Computed values

We ran rev-vdW-DF2 on a bilayer of GaSe-type Ga2SeTe (Se-Ga-Ga-Te from the bottom) on SnSe2 midway between AbC AbbA and AbC BccB stacking (sites lettered from the bottom, anions in capitals, strained to a common lattice) (remark: not checked against measurements; rough, as the gap is nearly or fully closed; sensitive to the choice of valence shells) and found that its energy relative to AbC AbbA stacking is 25.93 meV per unit cell and its interlayer spacing d (between the facing atomic planes) is 3.186 Å. We ran r²SCAN+rVV10 on a bilayer of GaSe-type Ga2SSe (S-Ga-Ga-Se from the bottom) on HfS2 with its upper layer shifted 1/6 of the cell's long diagonal from AbC CaaC stacking (bottom-to-top lettering, capital letters mark anions, one common strained lattice for all layers, AbC AbbA registry at 1/3) (remark: not checked against measurements) and found that its energy relative to AbC AbbA stacking is 45.12 meV per unit cell, its interlayer spacing d (between the facing atomic planes) is 3.443 Å and its potential step ΔV (upper minus lower vacuum) is 282.9 mV. We ran rev-vdW-DF2 on a bilayer of GaSe-type Ga2SSe (S-Ga-Ga-Se from the bottom) on SnS2 in AbC CaaC stacking (sites lettered from the bottom, anions in capitals, strained to a common lattice) (remark: not checked against measurements; sensitive to the choice of valence shells) and found that its energy relative to AbC AbbA stacking is 75.62 meV per unit cell and its interlayer spacing d (between the facing atomic planes) is 3.717 Å. We ran r²SCAN+rVV10 on a bilayer of GaSe-type GaInS2 (S-Ga-In-S from the bottom) on PtSe2 midway between AbC AbbA and AbC BccB stacking (sites labeled bottom to top, uppercase for anions and lowercase for cations, strained to the same lattice parameter) (remark: not checked against measurements) and found that its energy relative to AbC AbbA stacking is 18.05 meV per unit cell, its interlayer spacing d (between the facing atomic planes) is 3.251 Å and its potential step ΔV (upper minus lower vacuum) is -327.4 mV. We ran LDA on a bilayer of GaSe-type GaInS2 (S-In-Ga-S from the bottom) on HfSe2 midway between AbC AbbA and AbC BccB stacking (sites lettered from the bottom, anions in capitals, strained to a common lattice) (remark: not checked against measurements) and found that its energy relative to AbC AbbA stacking is 25.33 meV per unit cell, its interlayer spacing d (between the facing atomic planes) is 3.022 Å and its potential step ΔV (upper minus lower vacuum) is 369.8 mV.